Calculated properties

| crystal | system | functional | remark | isotropic ⁶⁹Ga hyperfine coupling a [MHz] | axial ⁶⁹Ga hyperfine coupling b (A∥ = a + 2b) [MHz] |
|---|---|---|---|---|---|
| GaN | complex formed by iron on the gallium site and arsenic on the nitrogen site (Fe<sub>Ga</sub>–As<sub>N</sub>), charge -1, spin 2, about C1 symmetry, nucleus: Ga with 4 N at 1.90 to 1.96 Å, 3.27 Å from the atom with the most spin | DD-PBE0 on HSE06 geometries | the isotropic part lacks core polarization | 9.62 | 0.70 |
| beta-Ga<sub>2</sub>O<sub>3</sub> | complex formed by calcium on the gallium site and aluminum on the gallium site (Ca<sub>Ga</sub>–Al<sub>Ga</sub>), charge +1, spin 1, on the Ga site with 6 O at a mean 2.00 Å and the Ga site with 6 O at a mean 2.00 Å, about C1 symmetry, nucleus: Ga with 4 O at 1.80 to 1.92 Å, 3.86 Å from the atom with the most spin | PBEsol on HSE06 geometries | the isotropic part lacks core polarization | -28.3 | 0.82 |